Computed values

Q: What does r2SCAN give for an In atom (bonded to 4 O and 1 H; to 5 O without the defect; 2.17 Å from the defect) at an O vacancy holding two H (charge 0; as two H on metals; the missing O was bonded to 2 In, 1 Ga and 1 Zn; nearest metals Ga at 1.8 Å, In at 2.2 Å, In at 2.3 Å, Zn at 2.3 Å and In at 3.6 Å) in amorphous InGaZnO4 (cooled at 270 K/ps) (remark: not checked against measurements; a learned potential made the glass; with the core hole its sign may differ)?
A: The initial-state In 1s binding energy relative to the average for indium in the defect-free film is 0.40 eV and the initial-state ΔBE(In 1s) vs. the same atom without the defect is 0.44 eV.